First-principles data

Formula & Case & Functional & Remark & Formation energy of the most stable site plus percolation barrier for migration, charge +1 [eV] \\
\hline
H_i in a melt-quenched a-InGaZnO4 model, dT/dt = -3 K/ps during the quench & mean over samples, Fermi level at the conduction band minimum, against ½H2 & HSE06 hybrid DFT & a learned potential made the glass; the activation energy is too high, to judge by measurements & 0.36 \\